{"compound": "MgCo2O3", "space_group": "P-3m1", "method": "r²SCAN+U", "V/N [Å^3/atom]": 9.6}
{"compound": "CGe2", "space_group": "Cmmm", "method": "r2SCAN meta-GGA", "ρ [g/cm³]": 4.37, "energy above the convex hull of competing phases [meV atom⁻¹]": 344, "atomization energy per atom [eV/atom]": 4.78, "total DOS at the Fermi energy [per eV per atom]": 0.19}
{"compound": "BLiO2", "space_group": "Pna21", "method": "G₀W₀@r²SCAN", "calculated minimum direct band gap (G0W0+SOC) [eV]": 11.99, "calculated E_g,dir − E_g (G0W0+SOC) [eV]": 0.40}
{"compound": "MnO2Zn", "space_group": "Pca21", "method": "r²SCAN+U", "calculated band gap [eV]": 0.92}
{"compound": "AsAuIn2Te2", "space_group": "I-42m", "method": "r2SCAN meta-GGA", "B_0 [GPa]": 26}
{"compound": "BiCGaO5", "space_group": "Pnma", "method": "r²SCAN+rVV10", "ρ [g/cm³]": 6.77, "atomization energy per atom [eV/atom]": 5.13}
{"compound": "FeKO2", "space_group": "Pbca", "method": "r²SCAN+U", "B_0 [GPa]": 58}
{"compound": "Au3Cs4Sn", "space_group": "I-43m", "method": "r2SCAN meta-GGA", "magnetic moment per atom [μ_B/atom]": 0.00}